First-principles data

Ag2Ga4Al in R-3m, #166
functional: r²SCAN
resistivity times mean free path along worst axis: 17.9 ×10⁻¹⁶ Ω m²